IrO<sub>4</sub>Ti (Cmmm, No. 65) by MACE-MPA-0 (machine-learned potential) → atomic volume 11 Å3/atom
Fe<sub>11</sub>LiO<sub>17</sub> (Cm, No. 8) by PBE+U → maximum local spin moment 4.280 μB